formula	space group	system	functional	remark	result
CaCu2ScSn2	P-3m1	-	PBEsol	without LO-TO splitting	highest Γ-point phonon frequency 229 cm⁻¹
CScZr3	Pm-3m	-	r²SCAN	-	Poisson's ratio (Hill) 0.278; polycrystalline longitudinal elastic wave velocity v_l 6.098 km/s; transverse sound velocity v_t of the polycrystalline aggregate 3.379 km/s; Θ_D (elastic) 412.8 K
CoLaZn	P-6m2	on the lattice of LaIrZn	r²SCAN	doubtful: the cells may be in different spin or electronic states, so their differences needn't come from the stated change; without LO-TO splitting	highest Γ-point phonon frequency 175 cm⁻¹
BiBr6CsLi2	R-3	-	r²SCAN	-	unit cell dimension a 7.014 Å; cell length c 26.30 Å; D_calc 3.713 g/cm^3; average nearest-neighbor distance 2.845 Å; shortest Br–neighbor distance in the first coordination shell 2.742 Å; longest Br–neighbour distance in the first coordination sphere 2.870 Å
AgInSeTe	I212121	-	GW (G0W0@HSE06)	-	calculated energy gap 1.11 eV
Cu2GeS2Te2Zn	Fmm2	-	BEEF-vdW	-	heat of formation -0.29 eV per atom
ordered Ba0.5Sr0.5Zn2	Immm	-	PBEsol	-	calculated energy gap 0.00 eV
RbIF6	R-3	-	PBEsol	-	C33 22.05 GPa; C44 4.48 GPa; Poisson's ratio (Hill) 0.249; polycrystalline longitudinal elastic wave velocity v_l 2.243 km/s; transverse sound velocity v_t of the polycrystalline aggregate 1.296 km/s; Θ_D (elastic) 164.3 K